HfSi₂O₆ (C222), pressure: 2 GPa | PBEsol (remark: doubtful) | reciprocal of the direction-averaged inverse hole effective mass 1.912 m0
BaCaTi₂O₆ (P4/mmm), uniaxial [110] strain of -1% | PBEsol | E_strain 1.168 meV atom⁻¹ | uniaxial stress σ (positive in tension) -2.925 GPa
ScTaS₂ (P3̄m1), biaxial ε∥ = +4.5%, (112̄0) plane | PBE | cell length a 3.400 Å | c 7.168 Å | ρ 6.986 g/cm^3 | mean nearest-neighbor separation 2.604 Å | shortest Ta–X distance (X in the first shell) 2.582 Å | longest Ta–neighbour distance in the first coordination sphere 2.602 Å
VNiSi (P6̄2m) | PBE (remark: not the ground state) | mean density of states in a window of roughly ±0.2 eV centred on EF 0.917 states/eV per atom | spin polarisation near the Fermi level 19.29 % | largest local magnetic moment (spin contribution) 0.574 μB
ScBiSe2Te, sheet | r²SCAN+D3(BJ) | softest optical mode frequency at q = 0 (negative if unstable) 43.43 cm^-1
SiO2 (Cc), at 6 GPa | PBEsol (remark: doubtful) | reciprocal of the direction-averaged inverse hole effective mass 3.040 m0
TaNbN (P4/nmm), uniaxial [110] strain of -0.8% | PBEsol | ⟨ε⊥⟩ 0.229 %
MnFeAuAl (F4̄3m), in the MnFeNiAl lattice | MACE-MPA-0 (machine-learned potential) | incompressibility 301 GPa
In₃Ga₂AlSb₆ (P3m1) | HSE06 (remark: doubtful: the step to a band edge, which was taken from another method's bands, may not hold here) | calculated minimum direct band gap 0.164 eV
Co₂AgCu (P6̄m2) | EAM (force field) (remark: without LO-TO splitting) | highest phonon wavenumber at q = 0 (without LO–TO splitting) 270 cm^-1
Hf3MoN2 (Cc) | PBE | ρ 12.65 g/cm^3 | mean nearest-neighbor separation 2.187 Å | cell length a 6.218 Å | b lattice parameter 11.09 Å | c 5.887 Å | cell angle beta (conventional cell) 121.5 °
Cd₂ZnS₃ (I4̄m2), uniaxial [100] strain of +3% | LDA | volume 22.0 Å^3/atom